Sr6P3N (space group R-3) by r2SCAN+rVV10 => net magnetic moment 0.0 μB per atom
(01-13) trigonal CoHfN2 surface (space group P3m1, No. 156) by r²SCAN => surface energy 1.6 J/m²
Li2CdSiS4 (space group I-42m) by r2SCAN+rVV10 => net magnetic moment 0.0 μB per atom
CsKBi2Nb2WO12 (space group C2) by r²SCAN => volume 18 Å³ per atom